According to MACE-MPA-0 (machine-learned potential), monoclinic BAl$_4$PSb$_2$As$_2$ (Pm) has a bulk modulus B of 71 GPa.
At the PET-OMat-S (machine-learned potential) level, monoclinic LiAuS$_2$ (C2/m) shows a bulk modulus B of 37 GPa.
At the MACE-MPA-0 (machine-learned potential) level, Mg2Ni3In (P63/mmc) shows a bulk modulus B of 90 GPa.
At the DFT (PBEsol) level, hexagonal Ta$_2$IrAl$_3$ (P6$_3$/mmc) shows a bulk modulus B of 199 GPa.